First-principles data

With r2SCAN, of the electrons alone, at long wavelengths, we obtain for SbOI [Pnma] an optical birefringence of 0.177 and an index of refraction of 2.370.

Calculations on smithsonite (CO₃Zn) with HSE06, of the electrons alone, at long wavelengths yield an optical birefringence of 0.208 and an index of refraction of 1.754. In experiments on it, the size of the birefringence is 0.228 (smithsonite, at 589 nm) and the refractive index is 1.7.

With r2SCAN, of the electrons alone, at long wavelengths, we obtain for Ba₂Cu₂S₅Zr [C2/m, monoclinic] an optical birefringence of 0.431 and an index of refraction of 2.818.

Calculations on GaAlF6 [R-3] with r2SCAN, of the electrons alone, at long wavelengths yield an optical birefringence of 0.005 and an index of refraction of 1.449.

Calculations on Cl₈Li₃NaZn₂ [P2₁/m, monoclinic] with r2SCAN, of the electrons alone, at long wavelengths yield an optical birefringence of 0.050 and an index of refraction of 1.666.

Calculations on Br₃ClZn [P2₁/m, monoclinic] with r2SCAN, of the electrons alone, at long wavelengths yield an optical birefringence of 0.453 and an index of refraction of 1.991.

With r2SCAN, of the electrons alone, at long wavelengths, we obtain for K4HfTe3Cl2 [Cmcm] an optical birefringence of 1.215 and an index of refraction of 2.393.

Calculations on BiCeIO₆ [Pca2₁, orthorhombic] with r2SCAN, of the electrons alone, at long wavelengths yield an optical birefringence of 0.098 and an index of refraction of 2.459.